Simulation summary

We ran DFT (r2SCAN) on the manganese hafnium antimonide MnHfSb₂ (space group P3̄m1, No. 164) and found that its lattice constant a is 4.079 Å, its cell parameter along the c axis is 6.501 Å, its mass per unit volume is 8.455 g cm⁻³, its mean NN distance is 2.837 Å and its average distance from Mn to its 6 nearest neighbors is 2.812 Å. We ran hybrid DFT (HSE06) on CaBiO₂I (space group I4mm, No. 107) and found that its cell volume per atom is 21.6 A^3/atom. When AlB2-type CaSi2 (space group P6/mmm) (at 10 GPa) is calculated with MACE-MPA-0 (machine-learned potential), the lowest ω_opt(Γ) (< 0 if imaginary) is 65.43 cm-1. We ran DFT (r2SCAN) on Au₂PdSn intermetallic (space group R3m, No. 160) and found that its formation energy per atom is -0.09 eV atom⁻¹.